r2SCAN meta-GGA gives MoO3 (space group P21212) an energy relative to competing phases of 6 meV atom⁻¹.
r2SCAN meta-GGA predicts that the (211̄) surface of Cu₂GdO₄ (space group C2/c, #15) (remark: may be polar) has a γ_surf of 1.28 J m-2.
r2SCAN meta-GGA gives CaMg₇ScSn (space group Cmcm, #63) a magnetic moment of 0.00 μB per atom.
HSEsol gives Cd₄Mg₃Se₁₆SnZn₈ (space group Pm, #6) a magnetic moment of 0.00 μB per atom.
r2SCAN meta-GGA predicts that Be₁₃C₅N₂ (space group Cm, #8) has a density ρ of 2.43 g/cm3 and a cohesive energy Ec of 5.33 eV/atom.
r2SCAN meta-GGA gives the (11̄0) surface of Ag₃₁AuF₄₀Li₈ (space group P1, #1) a γ_surf of 0.47 J m-2.
RPBE gives the (210) surface of MoFeP (space group Pnma) a RPBE ΔE_ads(*N) of -0.69 eV.
r2SCAN meta-GGA gives AgPSr₂ (space group R3̄m, #166) a heat of formation of -0.77 eV/atom.
r2SCAN meta-GGA gives Mo₂ScW (space group P4/nmm, #129) a density ρ of 9.94 g/cm3, an energy relative to competing phases of 24 meV atom⁻¹ and a total DOS at the Fermi energy of 0.55 per eV per atom.
r2SCAN meta-GGA predicts that the (101) surface of LiMoO₆V (space group P1̄, #2) has an ionization potential (IP) of 8.59 eV.
r2SCAN+rVV10 predicts that the (001) surface of F₈NiTi (space group Pmmn, #59) has an ionization energy (IE) calculated with a semilocal XC functional of 10.13 eV and an electron affinity χ from a semilocal functional of 8.51 eV.
HSE06 hybrid DFT predicts that SbO2F (space group C2/c) has a heat of formation of -1.53 eV/atom.